First-principles data

A Se$_\text{Ge}$ center in diamond-cubic germanium (Fd$\bar{3}$m, no. 227) (neutral) was studied in PBEsol (partly with r2SCAN force constants) + T-matrix and Boltzmann transport (remark: the same calculation in r2SCAN missed its lab check; rough, as its electronic state depends on the k-points; the host's gap nearly or wholly closes in this functional; the force constants are rough), where its phonon thermal conductivity at 300 K and a defect density of 1 × 10¹⁷ cm⁻³ equals 49.9 W/m-K, its lattice thermal conductivity (LTC) with 1 × 10^18 defects/cm^3 at T = 300 K equals 49.5 W/m-K, its phonon contribution to the thermal conductivity at 300 K with 1 × 10¹⁹ defects per cm³ equals 46.3 W/m-K, its lattice thermal conductivity at 300 K for a defect concentration of 1 × 10²⁰ cm⁻³ equals 32.4 W/m-K and its phononic thermal conductivity at 300 K with 1 × 10²¹ defects per cubic centimetre equals 13.7 W/m-K.
A Mo$_\text{C}$ center in 4H-silicon carbide (4H polytype, hexagonal (h) C site, charge +2, Mo relaxed off the site, like an interstitial beside a vacancy, no free-carrier scattering, 1e20 defects/cm³, averaged over directions) was studied in PBEsol (partly with r2SCAN force constants) + T-matrix and Boltzmann transport (remark: the same calculation in r2SCAN missed its lab check on dopants that give free carriers; the defect's scattering is probably a little low; from a small supercell, whose images affect the defect strongly), where its LTC at 300 K with the defect modelled solely by changes in interatomic force constants equals 144 W/m-K.
Within PBEsol (partly with r2SCAN force constants) + T-matrix and Boltzmann transport, a substitutional bismuth impurity at the aluminum site in corundum (alumina) (neutral, 1e20 defects/cm³, averaged over directions) (remark: the same calculation in r2SCAN missed its lab check; may not be converged in the phonon mesh) is found to have a κ$_{lat}$ at 300 K with boundary scattering (L = 20 nm) of 10.1 W/m-K, a κ$_{lat}$ at 300 K with boundary scattering (L = 100 nm) of 14.7 W/m-K and a κ$_{lat}$ at 300 K with boundary scattering (L = 1000 nm) of 19.5 W/m-K.
A Sr$_\text{Ga}$ center in zincblende gallium arsenide (F$\bar{4}$3m, no. 216) (charge -1, Sr relaxed off the site, no free-carrier scattering, 1e20 defects/cm³) was studied in PBEsol (partly with r2SCAN force constants) + T-matrix and Boltzmann transport (remark: the same calculation in r2SCAN missed its lab check on dopants that give free carriers; the defect's scattering is probably a little low; from a small supercell, whose images affect the defect strongly; rough, as an atom is too loosely held to be harmonic), where its LTC at 300 K with the defect modelled solely by changes in interatomic force constants equals 13.5 W/m-K.
Indium vacancies in bixbyite indium oxide (C2-symmetric In site, charge -3, no free-carrier scattering, 1e20 defects/cm³) was studied in r2SCAN + T-matrix and Boltzmann transport (remark: this method missed its lab check on dopants that give free carriers; the defect's scattering is probably a little low; the change in the bonds probably reaches beyond the atoms calculated; a lower structure may have been missed; this charge state may not be the stable one), where its κ$_{lat}$ at 300 K with boundary scattering (L = 20 nm) equals 3.18 W/m-K, its κ$_{lat}$ at 300 K with boundary scattering (L = 100 nm) equals 4.92 W/m-K and its κ$_{lat}$ at 300 K with boundary scattering (L = 1000 nm) equals 7.96 W/m-K.
Within r2SCAN + T-matrix and Boltzmann transport, Y on C's site in C (Fd-3m) (neutral, 1 unpaired electron, 1e20 defects/cm³) (remark: this method missed its lab check; leaves out scattering by the defect's spin or reorientation; rough, as a distortion around the defect is nearly unstable) is found to have a κ$_{lat}$ at 300 K with boundary scattering (L = 20 nm) of 58.1 W/m-K, a κ$_{lat}$ at 300 K with boundary scattering (L = 100 nm) of 142 W/m-K and a κ$_{lat}$ at 300 K with boundary scattering (L = 1000 nm) of 237 W/m-K.
Within PBEsol (partly with r2SCAN force constants) + T-matrix and Boltzmann transport, Ta on Si's site in diamond cubic Si (Fd-3m) (charge +1, Ta relaxed off the site, no free-carrier scattering) (remark: the same calculation in r2SCAN missed its lab check on dopants that give free carriers; from a small supercell, whose images affect the defect strongly) is found to have a phonon thermal conductivity at 300 K and a defect density of 1 × 10¹⁷ cm⁻³ of 130 W/m-K, a lattice thermal conductivity (LTC) with 1 × 10^18 defects/cm^3 at T = 300 K of 120 W/m-K, a phonon contribution to the thermal conductivity at 300 K with 1 × 10¹⁹ defects per cm³ of 87.8 W/m-K and a lattice thermal conductivity at 300 K for a defect concentration of 1 × 10²⁰ cm⁻³ of 39.8 W/m-K.
A Na$_\text{i}$ center in c-boron phosphide (charge +1, no free-carrier scattering, 1e20 defects/cm³) was studied in HSE06 (partly with r2SCAN force constants) + T-matrix and Boltzmann transport (remark: the same calculation in r2SCAN missed its lab check on dopants that give free carriers), where its κ$_{lat}$ at 300 K with boundary scattering (L = 20 nm) equals 26.2 W/m-K, its κ$_{lat}$ at 300 K with boundary scattering (L = 100 nm) equals 61.0 W/m-K and its κ$_{lat}$ at 300 K with boundary scattering (L = 1000 nm) equals 134 W/m-K.
Within HSE06 (partly with r2SCAN force constants) + T-matrix and Boltzmann transport, a Mo$_\text{Ga}$ center in α-gallium oxide (charge +3, no free-carrier scattering, 1e20 defects/cm³, averaged over directions) (remark: the same calculation in r2SCAN missed its lab check on dopants that give free carriers; the change in the bonds probably reaches beyond the atoms calculated) is found to have a κ$_{lat}$ at 300 K with the defects modeled as pure mass disorder of 14.5 W/m-K.
B on As's site in zinc-blende AlAs (F-43m) (charge -2, no free-carrier scattering, 1e20 defects/cm³) was studied in PBEsol (partly with r2SCAN force constants) + T-matrix and Boltzmann transport (remark: the same calculation in r2SCAN missed its lab check on dopants that give free carriers; the defect's scattering is probably a little low), where its κ$_{lat}$ at 300 K with boundary scattering (L = 20 nm) equals 6.27 W/m-K, its κ$_{lat}$ at 300 K with boundary scattering (L = 100 nm) equals 13.4 W/m-K and its κ$_{lat}$ at 300 K with boundary scattering (L = 1000 nm) equals 26.7 W/m-K.
Within r2SCAN + T-matrix and Boltzmann transport, a Si$_\text{Hf}$ center in baddeleyite-type hafnium oxide (charge -2, no free-carrier scattering, 1e20 defects/cm³, averaged over directions) (remark: this method missed its lab check on dopants that give free carriers; the defect's scattering is probably a little low; the host's anharmonic force constants fit less well than usual) is found to have a κ$_{lat}$ at 300 K with boundary scattering (L = 20 nm) of 4.64 W/m-K, a κ$_{lat}$ at 300 K with boundary scattering (L = 100 nm) of 6.89 W/m-K and a κ$_{lat}$ at 300 K with boundary scattering (L = 1000 nm) of 9.42 W/m-K.
Within HSE06 (partly with r2SCAN force constants) + T-matrix and Boltzmann transport, Cl on O's site in MgO (Fm-3m) (charge +1, no free-carrier scattering) (remark: the same calculation in r2SCAN missed its lab check on dopants that give free carriers; the defect's scattering is probably a little low) is found to have a phonon thermal conductivity at 300 K and a defect density of 1 × 10¹⁷ cm⁻³ of 54.8 W/m-K, a lattice thermal conductivity (LTC) with 1 × 10^18 defects/cm^3 at T = 300 K of 54.7 W/m-K, a phonon contribution to the thermal conductivity at 300 K with 1 × 10¹⁹ defects per cm³ of 53.2 W/m-K, a lattice thermal conductivity at 300 K for a defect concentration of 1 × 10²⁰ cm⁻³ of 44.3 W/m-K and a phononic thermal conductivity at 300 K with 1 × 10²¹ defects per cubic centimetre of 26.4 W/m-K.
A Mg$_\text{Al}$ center in aluminum antimonide (F$\bar{4}$3m, no. 216) (charge -1, no free-carrier scattering, 1e20 defects/cm³) was studied in PBEsol (partly with r2SCAN force constants) + T-matrix and Boltzmann transport (remark: the same calculation in r2SCAN missed its lab check on dopants that give free carriers; the defect's scattering is probably a little low), where its κ$_{lat}$ at 300 K with boundary scattering (L = 20 nm) equals 3.94 W/m-K, its κ$_{lat}$ at 300 K with boundary scattering (L = 100 nm) equals 8.19 W/m-K and its κ$_{lat}$ at 300 K with boundary scattering (L = 1000 nm) equals 16.0 W/m-K.
Within HSE06 (partly with r2SCAN force constants) + T-matrix and Boltzmann transport, a Na$_\text{Zn}$ center in wurtzite zinc oxide (charge -1, no free-carrier scattering, 1e20 defects/cm³, averaged over directions) (remark: the same calculation in r2SCAN missed its lab check on dopants that give free carriers; the defect's scattering is probably a little low) is found to have a κ$_{lat}$ at 300 K with boundary scattering (L = 20 nm) of 10.0 W/m-K, a κ$_{lat}$ at 300 K with boundary scattering (L = 100 nm) of 19.4 W/m-K and a κ$_{lat}$ at 300 K with boundary scattering (L = 1000 nm) of 32.5 W/m-K.
Within PBEsol (partly with r2SCAN force constants) + T-matrix and Boltzmann transport, a Zr$_\text{Al}$ center in wurtzite aluminum nitride (P6$_3$mc, no. 186) (charge +1, no free-carrier scattering, averaged over directions) (remark: the same calculation in r2SCAN missed its lab check on dopants that give free carriers; the defect's scattering is probably a little low) is found to have a phonon thermal conductivity at 300 K and a defect density of 1 × 10¹⁷ cm⁻³ of 311 W/m-K, a lattice thermal conductivity (LTC) with 1 × 10^18 defects/cm^3 at T = 300 K of 301 W/m-K, a phonon contribution to the thermal conductivity at 300 K with 1 × 10¹⁹ defects per cm³ of 245 W/m-K, a lattice thermal conductivity at 300 K for a defect concentration of 1 × 10²⁰ cm⁻³ of 129 W/m-K and a phononic thermal conductivity at 300 K with 1 × 10²¹ defects per cubic centimetre of 40.8 W/m-K.
A Sb$_\text{Al}$ center in B3 aluminum phosphide (charge +2, no free-carrier scattering, 1e20 defects/cm³) was studied in r2SCAN + T-matrix and Boltzmann transport (remark: this method missed its lab check on dopants that give free carriers; the defect's scattering is probably a little low), where its κ$_{lat}$ at 300 K with boundary scattering (L = 20 nm) equals 10.4 W/m-K, its κ$_{lat}$ at 300 K with boundary scattering (L = 100 nm) equals 19.7 W/m-K and its κ$_{lat}$ at 300 K with boundary scattering (L = 1000 nm) equals 29.9 W/m-K.